Compound & Symmetry & Functional & Mixing enthalpy with respect to F-43m NaLiS and F-43m AgLiS [meV per atom] \\
\hline
sodium silver lithium sulfide NaAgLi2S2 & P-4m2 & LAK & 0.055 \\